Calculated properties

TbTaO4 in P2/c by r²SCAN => separation between the self-trapped electron level and the bottom of the conduction band 1.33 eV, self-trapping energy E$_{ST}$ for electrons 0.48 eV
Nb$_{5}$CuSn$_{3}$ in P6$_{3}$/mcm by r²SCAN+rVV10 => formation energy per atom -0.21 eV/atom
CoSn-type PtTl by r²SCAN => bulk modulus 113 GPa
Mg$_{2}$IrCu$_{3}$ in R$\bar{3}$m, (10$\bar{1}$4)-oriented surface by r²SCAN => surface energy σ 1.61 J m-2
Mg$_{7}$SiN$_{6}$ in Ibam by HSE => calculated band-gap energy 2.80 eV
Bi23WTe24Se24 in P1, (001) surface by r²SCAN+rVV10 => surface energy σ 0.36 J m-2
Al4CO4 in Cmc21 by DD-RSH-CAM => calculated band-gap energy 6.74 eV
Ba$_{3}$Cu$_{4}$Sb$_{4}$ in C2/m, (401)-oriented surface by r²SCAN => E$_{vac}$ − E$_{F}$ 3.91 eV
Sc$_{2}$NiAg in P4/mmm, (102)-oriented surface, spin-restricted by r²SCAN => E$_{vac}$ − E$_{F}$ 3.45 eV
Pt$_{3}$VC$_{32}$S$_{16}$F$_{48}$ in P$\bar{1}$ by HSE => calculated energy gap including spin-orbit interaction 0.88 eV
Mn$_{2}$Co$_{21}$B$_{6}$ in Fm$\bar{3}$m, (100)-oriented surface by r²SCAN => surface energy σ 2.53 J m-2
Ta$_{5}$Os in C2/m by r²SCAN => formation energy per atom -0.24 eV/atom